First-principles data

At the PBE0 level, fluorine at an interstitial site neighboring a hafnium-for-zirconium substitution (F(i)–Hf(Zr)) in monoclinic zirconia [P21/c, no. 14] (remark: Hf_Zr–F_i can rearrange into a lower defect; the host may rearrange around F_i(0); F_i can rearrange into a lower defect) shows a binding energy of the complex (energy released on pairing) for Hf(Zr)[0] + F(i)[0] -> (Hf(Zr)–F(i))[0] of -0.12 eV.
According to PBE0, the zirconium vacancy neighboring a tantalum-for-hafnium substitution (V(Zr)–Ta(Hf)) in ordered Hf0.5Zr0.5O2 [Pc, no. 7] (ordered alloy) (remark: Ta_Hf–v_Zr(+1) can rearrange into a lower defect; the host may rearrange around Ta_Hf–v_Zr(+1); Ta_Hf–v_Zr can rearrange into a lower defect; v_Zr(0) can rearrange into a lower defect; the host may rearrange around v_Zr(0); v_Zr can rearrange into a lower defect) has a binding energy of the complex (energy released on pairing) for Ta(Hf)[+] + V(Zr)[0] -> (Ta(Hf)–V(Zr))[+] of 0.31 eV.